Calculated properties

formula & system & theory & remark & result \\
\hline
glassy SiO$_2$ of low density & one HF molecule, at one cell's lowest site, centred 2.49 Å from the nearest atom of the undisturbed glass, closest contact H to O 1.59 Å & PBE0-D3(BJ) on r²SCAN+rVV10 geometries & not checked against measurements; the glass is a bond-switching model & ΔE$_{sol}$ (free gas → dissolved state, negative if exothermic) -0.41 eV \\
reaction cyclo[CH(SiH)CHCHCHCH]* → cyclo[CH(Si)CHCHCHCH]* + H* on Ni/Si-terminated NiSi(010) (axes b < a < c) & - & harmonic transition-state theory on rev-vdW-DF2 & this method missed its lab check on barriers; a lower minimum than the products' lies just after the saddle & lg(k$_{rev}$/s⁻¹) at 300 °C, site-normalised, unit coverages 11.2 \\